the (11$\bar{2}$0) MgTe$_{3}$Zn$_{2}$ surface (space group P3m1) (film 8.7 angstroms in thickness) was studied in LDA, where its electron affinity equals 3.74 eV.

When AlN (phase not stated) is measured, the electron affinity is 1.9 eV (clean surface, approximate). The (110) surface of AlN (space group F-43m) (14.0 Å film) was studied in r2SCAN+D3(BJ), where its electron affinity equals 2.66 eV.

the (10$\bar{1}$0) Ce$_{2}$O$_{6}$Zr surface (space group P$\bar{3}$m1) (film 13.2 angstroms in thickness) was studied in GGA-PBE, where its electron affinity equals 3.62 eV.

Within RPBE, the (001) surface of stannous fluoride (SnF$_{2}$) (space group P4$_{1}$2$_{1}$2) (film 15.0 angstroms in thickness) is found to have an electron affinity of 2.53 eV.